Simulation summary

HSE06 hybrid DFT run on In6Ga2Te7S (space group Amm2), +2% [100] uniaxial strain finished: theoretical electronic band gap = 0.3 eV